4H-SiC, aluminum-for-silicon substitution adjacent to a phosphorus-for-carbon substitution, charge-state-specific ground-state geometry by HSE06 hybrid DFT (remark: not checked against measurements) => relaxation volume (charge 0) 14.6 Å³, slope of the formation energy with tensile biaxial strain in the (001) plane (charge 0) -414 meV/%, slope of the formation energy with tensile strain under uniaxial stress along [100] (charge 0) -164 meV/%
C_i near the Al2O3/4H-SiC(0001) interface, amorphous Al2O3 on 4H-SiC(000-1) (C face), interface no. 2, 4.4 Å from the interface into the Al2O3, coordinated by 1 Al + 2 O at q = +2 and by 3 Al + 1 O at q = -2 by HSE06 hybrid DFT (remark: one site in one model; includes a wider rearrangement of the stack; this method missed its lab check; includes rebonding) => vertical level above valence band of 4H-SiC (charge 0 to -1) 3.24 eV, relaxation energy after the vertical transition (charge 0 to -1) 1.39 eV, vertical level above valence band of 4H-SiC (charge -1 to 0) 0.35 eV, relaxation energy after the vertical transition (charge -1 to 0) 1.50 eV, mass-weighted displacement ΔQ between the charge states (0/-1) 3.2 amu^½ Å
zinc-blende AlAs, tin-for-aluminum substitution adjacent to a vacancy on the aluminum sublattice, at the global minimum of its migration energy profile by DFT (PBEsol) (remark: a rival form or path lies close; not checked against measurements) => relaxation volume (charge -2, Fermi level at the valence band top) -8.3 Å³, relaxation volume (charge -2, Fermi level at the conduction band bottom) -0.8 Å³
amorphous oxide with a metal composition of In:Ga:Zn = 2:1:2, 17 O atoms (those within 4 Å of the defect) at an O vacancy with one H 3.5 Å away (charge -1; as H on metal; the missing O was bonded to 1 In, 1 Ga and 1 Zn; the metals nearest to the vacant site are Zn at 1.7 Å, In at 1.9 Å, In at 2.4 Å, Zn at 3.3 Å and In at 3.4 Å) by r2SCAN meta-GGA (remark: not checked against measurements; a learned potential made the glass; it may ionize in a larger cell; metals trap two of the electrons, and in HSE06 such forms are almost never as stable as charge +1; without the cell's charged background, about 0.2 eV higher per unit of positive charge) => mean initial-state O 1s binding-energy shift (relative to the same atoms without the defect) -0.10 eV
luzonite-type Ga0.75Al0.25As, sodium-for-gallium substitution, ordered phase of the alloy by HSE06 hybrid DFT => transition level above valence band (0/-1) 0.35 eV, transition level below conduction band (0/-1) 1.32 eV, transition level above valence band (-1/-2) 0.66 eV, transition level below conduction band (-1/-2) 1.02 eV
O vacancy with 2 added H near the interface of Al2O3 on Ga-terminated GaAs(001), 0.1 Å into the amorphous Al2O3 from interface 1, the upper cation-terminated (001) face of GaAs against Al2O3 by HSE06 hybrid DFT (remark: one site in one model; a metastable level; the passivant doesn't stay bonded at the defect; includes a wider rearrangement of the stack; this method missed its lab check) => transition level above valence band of GaAs (+4/+3) 0.56 eV, transition level above valence band of GaAs (+3/+2) 0.18 eV
the fourth transition state in the aqueous cleavage of the Si-Si bond of SiH3-SiH3 (a cluster model of silicon) by F⁻, 1 further explicit water, etchant at 1 mol/L, associative path; at this point: H transfer by ωB97M-V/SMD//B3LYP-D4 => intrinsic atomic orbital charge on the central Si 1.06 e, intrinsic atomic orbital charge on the leaving Si -0.08 e
the aqueous reaction HCl + AlCl2(AsH2)(H2O) → AsH3 + AlCl3(H2O), undissociated molecules at 1 mol/L in pure water, no explicit solvent by PBE0-D3(BJ)/SMD//B3LYP-D4 (remark: checked against only a few measurements) => Gibbs energy of reaction at 25 °C -98.3 kJ/mol
interstitial O near the amorphous Al2O3/β-Ga2O3(-201) interface, 0.7 Å into the β-Ga2O3 from interface 1, bonded to 3 Ga at charge +1, bonded to 3 Ga at charge -2, Fermi level at the VBM of β-Ga2O3, against O2 molecules by HISS (remark: one site in one model; its depth differs with its charge; not checked against measurements) => formation energy (charge -1) 6.53 eV
rhombohedral Pb2ZrTiO6 (R3m, No. 160), nickel-for-titanium substitution by r2SCAN meta-GGA => Bader charge of the Ni atom (defect charge +2) 1.59 e, Bader charge of the Ni atom (defect charge 0) 1.59 e, Bader charge of the Ni atom (defect charge -1) 1.48 e, Bader charge of the Ni atom (defect charge -2) 1.31 e, Bader charge of the Ni atom (defect charge -4) 0.46 e
amorphous SiO2 with 4.1 OH/nm², band of the Si-O stretch of OH bonded to Si (the 2nd highest in wavenumber of 3 such; one mode per cell) at the reacting site after the step (O)2Hf(NEtMe)2* + H2O → (O)2Hf(NEtMe)(OH)* + HNEtMe (earlier: Hf(NEtMe)4 binds at O-H and loses NEtMe as HNEtMe, then the grafted group loses NEtMe as HNEtMe to another O-H), cell area 1.5 nm² by r2SCAN+rVV10 (remark: not checked against measurements; one small patch, and a learned potential made the glass; the product may have lower forms) => infrared intensity (per cell, field normal to the surface) 55 km/mol
tetragonal SrTiO3 (I4/mcm), Au on Ti's site, net spin 1 μB at charge -2 and 0 μB at charge -3 by DD-r2SCAN (remark: one charge is never the lowest (negative U); one vibration describes it poorly; depends on the cell's size; may include a distortion of the host itself; such barriers missed their lab check, and real ones can be far lower) => classical capture barrier from the configuration-coordinate curves (electron capture at charge -2) 0.20 eV, Marcus capture barrier (electron capture at charge -2) 0.03 eV, classical capture barrier from the configuration-coordinate curves (hole capture at charge -3) 0.49 eV, Marcus capture barrier (hole capture at charge -3) 0.10 eV
amorphous oxide of In and Ga in the atomic ratio 3:1, In atom (bonded to 5 O; to 4 O without the defect; 3.90 Å from the defect) at an O vacancy holding one H (charge -1; as H on metal; the missing O was bonded to 2 In and 2 Ga; nearest metals Ga at 1.8 Å, In at 2.3 Å, In at 2.6 Å, Ga at 3.4 Å and Ga at 3.5 Å) by HSE06 on r2SCAN geometries (remark: such values missed their lab check, which had only other elements; a learned potential made the glass; the structure isn't a minimum in HSE06; it may ionize in a larger cell; metals trap two of the electrons, and in HSE06 such forms are almost never as stable as charge +1; includes a lasting rearrangement of the glass) => quadrupole coupling C_Q of ¹¹⁵In -159 MHz
the reaction NH3* → NH2* + H* on Ru(10-15) precovered with 1.8 (EtCp) per nm², 1.69 nm² cell by harmonic transition-state theory on rev-vdW-DF2 (remark: this method missed its lab check on clean surfaces' barriers) => log10 of the forward rate constant in s⁻¹ (200 °C) 5.6, log10 of the forward rate constant in s⁻¹ (300 °C) 6.8, log10 of the forward rate constant in s⁻¹ (400 °C) 7.7, log10 of the backward rate constant in s⁻¹ (300 °C, per site at unit coverages) -1.1
CoCp(CO)2 adsorbed on bare Ta(110), coverage 0.81 per nm², intact by r2SCAN+rVV10 => shortest bond from adsorbate O to surface Ta 2.19 Å, shortest bond from adsorbate C to surface Ta 2.12 Å, largest change in Co-C bond length on adsorption 0.270 Å, largest change in C-O bond length on adsorption 0.256 Å, largest change in C-C bond length on adsorption -0.020 Å
InP (F-43m) with 6.25% of the In atoms replaced by B (1.2×10²¹ cm⁻³), ordered neutral dopants, r2SCAN+rVV10 lattice parameters of the pristine host, spin-orbit coupling neglected by LAK on r2SCAN geometries (remark: the same calculation in HSE06 missed its lab check) => computed change in the band gap on doping (between the host-like band edges) -0.282 eV
reactant complex of the gas-phase oxidative addition Ir(EtCp)(CO) + CH3CH2I → Ir(C2H5)(EtCp)I(CO), triplet multiplicity by PW6B95-D3(BJ)//ωB97X-D3(BJ) (remark: not checked against measurements; strong spin-orbit coupling is left out) => enthalpy at 298 K relative to the separated reactants -20.5 kJ/mol
clean TiN(100), N atom (in C12H29N3Ta; bonded to C and Ta, and to Ti of the surface) of the adsorbed product of the step Ta(NtBu)(NEt2)3 → Ta(NtBu)(NEt2)2* + NEt2*, coverage = 0.86/nm2 by r2SCAN ΔSCF on r2SCAN+rVV10 geometries (remark: not checked against measurements; the product may have lower forms; the hole is probably overscreened in this small cell) => core-level N 1s binding-energy shift (relative to N bonded to C and Ta in gaseous Ta(NtBu)(NEt2)3, after adding the adsorbate-free surface's work function) -1.39 eV, final-state (screening) part of the N 1s shift (relative to N bonded to C and Ta in gaseous Ta(NtBu)(NEt2)3, after adding the adsorbate-free surface's work function) -2.08 eV
near-interface Si dangling bond backed by three N, Si3N4 on the polar faces of Al0.25Ga0.75N, 1.0 Å into the amorphous Si3N4 from interface 2, the N face, (000-1), of Al0.25Ga0.75N against Si3N4, total charge 0, reaction: Si-H + NH3 → Si-NH2 + H2 by HSE06 + transition-state theory with a kT/h prefactor (remark: one path at one site in one model; not checked against measurements) => log10 of the zero-point-corrected forward rate per second (at 125 °C) -11.1, log10 of the zero-point-corrected forward rate per second (at 400 °C) -1.1, log10 of the zero-point-corrected reverse rate per second (at 125 °C) -2.8, log10 of the zero-point-corrected reverse rate per second (at 400 °C) 3.8
CH3CH2CH2CH2* → CH3CH2CH2CH* + H* on Ir(100) by rev-vdW-DF2 (remark: not checked against measurements) => reaction energy (each species adsorbed separately) -0.42 eV
an extra O atom in amorphous W4N, in one cell, at the highest saddle of the easiest endless path, with nearby atoms W 1.91, W 1.99, W 2.04 Å away, without zero-point energy by RPBE on rescaled r2SCAN geometries (remark: not checked against measurements; a most stable site has a host atom moved to another place, and a lower one may have been missed; for H in metallic glasses such barriers are mostly above the measured ones; a learned potential made the glass) => activation energy of diffusion 2.29 eV
Si(001)-(2×1) with SB steps lacking rebonded edge atoms and H passivation away from the reaction site, reaction SbH3(g) → SbH2* + H* (dissociative adsorption) at two neighbouring atoms of a step's edge (bare Si and bare Si), 4.73 nm² surface cell by RPBE//r2SCAN+rVV10 (remark: not checked against measurements; a structure isn't fully relaxed; its electronic state is in doubt) => adsorption energy before reaction (negative if bound) 0.15 eV
cyclo[C(C)CHCHCHCH](ads) → CHCHCHCHCC(ads) on Rh(100) by harmonic transition-state theory on r2SCAN+rVV10//rev-vdW-DF2 (remark: the same calculation in rev-vdW-DF2 missed its lab check on barriers) => log10 of the forward rate constant in s⁻¹ (200 °C) 4.9, log10 of the forward rate constant in s⁻¹ (300 °C) 6.3, log10 of the forward rate constant in s⁻¹ (400 °C) 7.4, log10 of the backward rate constant in s⁻¹ (300 °C) 6.6
amorphous oxide with a metal composition of In:Ga:Zn = 3:2:1, O atom (neighbours Ga at 1.88 Å (which has 4 O), Zn at 2.07 Å (4 O), In at 2.10 Å (4 O), Zn at 2.49 Å (5 O); 2.48 Å from the defect) at an O vacancy (charge +2; the missing O was bonded to 1 In, 1 Ga and 2 Zn; nearest metals In at 2.2 Å, Zn at 2.3 Å, Ga at 2.5 Å, Zn at 2.6 Å and In at 3.6 Å), 1 eV smearing, energy calibration from the experimental ZnO peak position by r2SCAN with half a core hole (remark: not checked against measurements; a learned potential made the glass; includes a lasting rearrangement of the glass) => peak cross-section of the O K-edge absorption (1st of 2 peaks) 1.29 Mb, peak cross-section of the O K-edge absorption (2nd of 2 peaks) 1.03 Mb
clean Mo(110), surface Mo atom (bonded to 10 Mo, and to O of the adsorbate; 0.2 Å above the adsorbate-free surface's top heavy atom; one of 3 alike) beside intact adsorbed Hf(OEt)4, coverage = 0.65/nm2 by r2SCAN+rVV10 => shortest bond length Mo-Mo 2.71 Å, longest bond length Mo-Mo 3.22 Å, bond length Mo-O (to the adsorbate) 2.14 Å
amorphous oxide of Ga and Zn in the atomic ratio 1:2, O atom (bonded to 1 Ga and 3 Zn; 3.25 Å from the defect) at an O vacancy (charge +2; the missing O was bonded to 1 Ga and 3 Zn; nearest metals Ga at 1.8 Å, Zn at 2.2 Å, Zn at 2.3 Å, Zn at 2.3 Å and Zn at 3.1 Å) by r2SCAN meta-GGA (remark: such values missed their lab check; a learned potential made the glass) => quadrupole coupling C_Q of ¹⁷O 3.15 MHz, field-gradient asymmetry η 0.59
α-quartz GeO2, phosphorus-for-germanium substitution adjacent to a vacancy on the oxygen sublattice, charge -1, C1 symmetry, local vibrational mode: the 2nd highest of 7, mainly a stretch of O-P by HSE06 at r2SCAN's lattice (remark: its lab check passed, but had no case like this) => harmonic wavenumber 1087 cm-1
hydroxylated (-111)-oriented monoclinic HfO2 surface with 2.3 × 10¹⁴ terminal and 2.3 × 10¹⁴ bridging OH per cm², loss peak (mostly the O-H stretch of hydrogen-bonded OH bonded to two Hf) in the infrared difference spectrum (after less before, reacting groups only, field normal to the surface, 20 cm-1 line width) of the step O-H* + Si2Cl6 → O-Si(SiCl3)Cl2* + HCl (SiCl3 = trichlorosilyl), cell area 1.3 nm² by r2SCAN+rVV10 (remark: such values missed their lab check in r2SCAN+rVV10; the product may have lower forms) => harmonic wavenumber 3110 cm-1
amorphous oxide with a metal composition of In:Ga:Zn = 2:3:1, O atom (bonded to 2 In, 1 Ga and 1 Zn; 3.19 Å from the defect) at an O vacancy (charge +2; the missing O was bonded to 2 In and 2 Zn; nearest metals In at 1.8 Å, Zn at 2.0 Å, Zn at 2.3 Å, In at 3.0 Å and Ga at 3.3 Å) by HSE06 on r2SCAN geometries (remark: such values missed their lab check; a learned potential made the glass) => quadrupole coupling C_Q of ¹⁷O 3.54 MHz
amorphous In-Ga-Zn oxide (In:Ga:Zn = 3:1:2), O atom (of a hydroxyl; neighbours Zn at 1.92 Å (which has 4 O), Zn at 2.03 Å (5 O), Zn at 2.15 Å (4 O); H at 0.973 Å; 0.97 Å from the defect) at interstitial H (charge +1; as a hydroxyl; nearest metals Zn at 2.4 Å, Zn at 2.5 Å, Zn at 2.7 Å, Zn at 2.8 Å and Ga at 3.1 Å) by HSE06 ΔSCF on r2SCAN geometries (remark: a learned potential made the glass; without the cell's charged background, about 0.2 eV higher per unit of positive charge) => core-level O 1s binding-energy shift (relative to its element's mean in the defect-free film) 1.85 eV
zinc-blende InP, beryllium-for-indium substitution adjacent to a vacancy on the phosphorus sublattice, charge state 0 by r2SCAN meta-GGA (remark: the vacancy's electrons may be shared out unevenly) => Bader charge of In (one atom 4.9 Å from the defect's centre) 0.82 e, Bader charge of In (mean over 2 atoms 5.0 Å from the defect's centre) 0.82 e, Bader charge of In (one atom 5.4 Å from the defect's centre) 0.81 e, Bader charge of P (one atom 5.6 Å from the defect's centre) -0.81 e
cubic Ni3Al (Pm-3m, No. 221), site-exchange disorder, Bragg–Williams order parameter 0.49, with 1 for perfect order and 0 for complete disorder, initialized ferromagnetically by DFT (PBEsol) => density 7.68 g/cm³, volume change from the perfect crystal with as many sites (uncertain by 0.5 points or more) 1.1 %